First-principles data

Formula	Case	Theory	Remark	log10 of the high-pressure-limit rate constant (cm³ molecule⁻¹ s⁻¹) at 100 °C	log10 of the high-pressure-limit rate constant (cm³ molecule⁻¹ s⁻¹) at 200 °C	log10 of the high-pressure-limit rate constant (cm³ molecule⁻¹ s⁻¹) at 300 °C	log10 of the high-pressure-limit rate constant (cm³ molecule⁻¹ s⁻¹) at 400 °C
gas-phase protolysis Pt(MeCp)(CH3)3 + PH3 → Pt(MeCp)(CH3)2(PH2) + CH4	-	transition-state theory with Eckart tunneling on PBE0-D3(BJ)//ωB97X-D3(BJ)	the same calculation in ωB97M-V missed its lab check on rates	-33.6	-29.4	-26.6	-24.6
WO(NH2)2Cl2 + NH3 → WO(NH2)3Cl + HCl (gas-phase protonolysis)	-	transition-state theory with Eckart tunneling on PBE0-D3(BJ)//ωB97X-D3(BJ)	the same calculation in ωB97M-V missed its lab check on rates	-17.3	-16.5	-16.0	-15.5
vapor-phase conversion of HfI4 and SiH2Cl2 into HfHI3 and SiHCl2I by exchange of ligands	-	transition-state theory with Eckart tunneling on PW6B95-D3(BJ)//ωB97X-D3(BJ)	not checked against measurements	-26.9	-24.4	-22.7	-21.5
vapor-phase conversion of IrCl(CO)3 and SiH2I2 into IrI(CO)3 and SiH2ClI by exchange of ligands	-	transition-state theory with Eckart tunneling on PW6B95-D3(BJ)//ωB97X-D3(BJ)	not checked against measurements	-22.6	-21.1	-20.2	-19.5
vapor-phase conversion of MoBr4 and SiH(CH3)3 into MoHBr3 and SiBr(CH3)3 by exchange of ligands	-	transition-state theory with Eckart tunneling on PW6B95-D3(BJ)//ωB97X-D3(BJ)	not checked against measurements	-23.4	-21.6	-20.3	-19.4
the gas-phase abstraction Ru(MeCp)2 + NH2 → Ru(cyclo[C(CH2)CHCHCHCH])(MeCp) + NH3	-	transition-state theory with Eckart tunneling on r2SCAN-D4//ωB97X-D3(BJ)	not checked against measurements	-13.8	-13.7	-13.6	-13.5
MoO(OH)Cl3 + H2O → MoO(OH)2Cl2 + HCl (gas-phase protonolysis)	-	transition-state theory with Eckart tunneling on ωB97M-V//ωB97X-D3(BJ)	this method missed its lab check on rates	-14.5	-14.4	-14.4	-14.3
gas-phase protolytic ligand exchange between RuF5 and CH3CH(CH3)OH forming Ru(CH3CH(CH3)O)F4 and HF	-	transition-state theory with Eckart tunneling on ωB97M-V//ωB97X-D3(BJ)	this method missed its lab check on rates; in ωB97M-V at 300 °C it's limited by collisions, so only an upper bound; overstated, as the saddle lies below the reactants	-9.5	-9.4	-9.4	-9.4
the gas-phase ligand exchange SiH2I2 + SiH(CH3)3 → SiH3I + SiI(CH3)3	-	transition-state theory with Eckart tunneling on PBE0-D3(BJ)//ωB97X-D3(BJ)	not checked against measurements; part of the path wasn't followed, so the barrier may be higher	-31.8	-28.1	-25.7	-24.0
gas-phase protolysis NbH3Cp2 + CH3OH → NbH2(CH3O)Cp2 + H2	-	transition-state theory with Eckart tunneling on r2SCAN-D4//ωB97X-D3(BJ)	the same calculation in ωB97M-V missed its lab check on rates	-32.4	-28.6	-26.0	-24.2
protolysis of Al(CH3CH(CH3)O)(CH3)Cl by HCl in the gas phase, giving Al(CH3CH(CH3)O)Cl2 and CH4	-	transition-state theory with Eckart tunneling on CCSD(T)//ωB97X-D3(BJ)	the same calculation in ωB97M-V missed its lab check on rates	-17.0	-16.3	-15.7	-15.3
the gas-phase silylation NbH3Cp2 + SiH4 → NbH2(SiH3)Cp2 + H2	-	transition-state theory with Eckart tunneling on ωB97M-V//ωB97X-D3(BJ)	not checked against measurements; a lower saddle may exist	-42.7	-36.6	-32.5	-29.5
vapor-phase conversion of SiF2(CH3)2 and Al(CH3)3 into SiF(CH3)3 and Al(CH3)2F by exchange of ligands	-	transition-state theory with Eckart tunneling on CCSD(T)//ωB97X-D3(BJ)	not checked against measurements	-24.9	-22.9	-21.5	-20.6
the gas-phase ligand exchange Mo(CH3)3F3 + Al(CH3)3 → Mo(CH3)4F2 + Al(CH3)2F	-	transition-state theory with Eckart tunneling on r2SCAN-D4//ωB97X-D3(BJ)	not checked against measurements; in ωB97M-V at 300 °C it's limited by collisions, so only an upper bound; overstated, as the saddle lies below the reactants	-9.5	-9.5	-9.7	-10.3
vapor-phase conversion of HfH2(CH3O)2 and SiH4 into HfH3(CH3O) and SiH3OCH3 by exchange of ligands	-	transition-state theory with Eckart tunneling on PBE0-D3(BJ)//ωB97X-D3(BJ)	not checked against measurements	-26.5	-22.7	-20.3	-18.9
gas-phase abstraction Ru(EtCp)(dmpd) + F → Ru(CH3C(CH2)CHC(CH2)CH2)(EtCp) + HF	dmpd: 2,4-dimethylpentadienyl	transition-state theory with Eckart tunneling on r2SCAN-D4//ωB97X-D3(BJ)	not checked against measurements; in ωB97M-V at 300 °C it's limited by collisions, so only an upper bound; overstated, as the saddle lies below the reactants	-9.3	-9.2	-9.2	-9.2